With HLE17, we obtain for PtCuPSe₂ (#36) (in the unit cell of PtCuPS₂) a density of states within about 0.2 eV of the Fermi energy of 0.087 states/eV per atom.